DFT results

crystal; case; functional; shortest C-Mo distance (adsorbate C, surface Mo) [Å]; longest intra-adsorbate Mo-C bond length [Å]; length of the longest C-C bond within the adsorbed species [Å]
Mo(PhMe)2 adsorbed on Mo(110) precovered with 9.1 H per nm²; slab cell with a surface area of 1.75 nm²; rev-vdW-DF2; 2.26; 2.43; 1.52